{"compound": "dissociation of adsorbed Rh(CH2CHCH2)3 into adsorbed Rh(CH2CHCH2)2(CH2CHCH) and H on CH2CHCH2-precovered Rh(111) (1.9 CH2CHCH2 per nm²)", "system": "1.57 nm² cell", "method": "rev-vdW-DF2", "remark": "this method missed its lab check on clean surfaces' barriers; the barrier may be far too high, as the path may not begin at the reactant's lowest pose; the clean surface was searched harder than the layer", "difference in gas-referenced transition-state energy between the covered and clean surfaces (covered − clean) [eV]": 0.17}
{"compound": "reaction Al(CH3CH(CH2)CH3)3* → Al(CH3CH(CH2)CH3)2* + CH3CH(CH2)CH3* on Al/Sc-terminated Al3Sc(111) precovered with 6.9 Cl per nm²", "system": "2.03 nm² cell", "method": "RPBE//rev-vdW-DF2", "remark": "the layer rearranges into a higher form than its reference, and a lower one may exist; it binds differently on the clean surface", "difference in gas-referenced transition-state energy between the covered and clean surfaces (covered − clean) [eV]": 1.07}
{"compound": "Mo((CH3)3CN)2Cl2* → Mo((CH3)3CN)Cl2* + (CH3)3CN* on Mo(110) with 11.4 O nm⁻² preadsorbed", "system": "1.75 nm² cell", "method": "rev-vdW-DF2", "remark": "this method missed its lab check on clean surfaces' barriers; the layer has a lower arrangement that the search missed; the layer rearranges into a higher form than its reference, and a lower one may exist; the clean surface was searched harder than the layer", "difference in gas-referenced transition-state energy between the covered and clean surfaces (covered − clean) [eV]": 4.02}
{"compound": "reaction Ni(CH2CHCH2)(Cp)* → Ni(CH2CHCH2)* + (Cp)* on Ni/Si-terminated NiSi(111) precovered with 2.6 N(CH3)2 per nm²", "system": "1.16 nm² cell", "method": "rev-vdW-DF2", "remark": "this method missed its lab check on clean surfaces' barriers; the barrier may be too high, as the path starts above the reactants' lowest state; the layer rearranges into a higher form than its reference, and a lower one may exist; the clean surface was searched harder than the layer; it binds differently on the clean surface; the clean surface's value is doubtful", "difference in gas-referenced transition-state energy between the covered and clean surfaces (covered − clean) [eV]": 1.06}